Computed values

Q: What does r²SCAN+rVV10 give for NdSe2 (neodymium diselenide) (space group #14)?
A: The theoretical density is 6.76 g/cm3 and the ΔE vs. competing phases is -3 meV/atom.

When As2Se5 (amorphous, glass) is measured, the density is 4.53 g/cm³.
Task: estimate the r²SCAN+rVV10 result for As2Se5 (diarsenic pentaselenide) (space group #9).
Answer: theoretical density 4.39 g/cm3, ΔE vs. competing phases 57 meV/atom and cohesive energy of the solid 2.85 eV per atom

As measured, PtTe2 (CdI2 type, P-3m1) has a density of 9.8 g/cm³ (single crystal, slightly Pt-deficient, trace S, hydrostatic weighing).
Task: estimate the r²SCAN+rVV10 result for PtTe2 (space group R-3m).
Answer: theoretical density 9.19 g/cm3, ΔE vs. competing phases 26 meV/atom, cohesive energy of the solid 4.11 eV per atom and density of states at the Fermi energy 0.236 per eV per atom

Task: estimate the r²SCAN+rVV10 result for MoNS (space group #166).
Answer: theoretical density 5.76 g/cm3, ΔE vs. competing phases 90 meV/atom and cohesive energy of the solid 5.28 eV per atom